Computed values

formula; case; functional; remark; shift in adsorption energy vs. the clean surface (positive if weaker) [eV]
Zn(C2H5)2 on N(CH3)2-precovered Mo(110) (3.6 N(CH3)2/nm²); cell cross-section 1.12 nm^2; r2SCAN+rVV10//rev-vdW-DF2; "the same calculation in rev-vdW-DF2 missed its lab check on clean surfaces; the layer rearranges into a higher form than its reference, and a lower one may exist; an adsorbed state may be short-lived; it may split as it lands"; 1.18
Ru(tmm)(CO)3 adsorbed on Ru(10-15) precovered with 8.9 CO per nm²; 1.69 nm² cell, tmm: trimethylenemethane; optB88-vdW//rev-vdW-DF2; "the same calculation in rev-vdW-DF2 missed its lab check on clean surfaces; an adsorbed state may be short-lived; it may split as it lands"; 2.06
adsorbed CH3CH(CH3)OH on Me-amd-precovered (2.5 nm⁻²) Rh(111); 1.57 nm² cell, Me-amd: N,N'-dimethylacetamidinate; r2SCAN+rVV10//rev-vdW-DF2; "the same calculation in rev-vdW-DF2 missed its lab check on clean surfaces; the slab's lower magnetic state isn't used; the clean surface's cell may differ in width; it binds differently on the clean surface"; 0.09
SiH3SiHSiH3 on CO-precovered (5.7 nm⁻²) Ni-terminated δ-Ni2Si(100), b<a<c; cell cross-section 1.05 nm^2; optB88-vdW//rev-vdW-DF2; "the same calculation in rev-vdW-DF2 missed its lab check on clean surfaces; the layer rearranges into a higher form than its reference, and a lower one may exist; an adsorbate has partly split; a bond is so stretched that an adsorbate may be little more than its pieces; an adsorbed state may be short-lived"; 1.74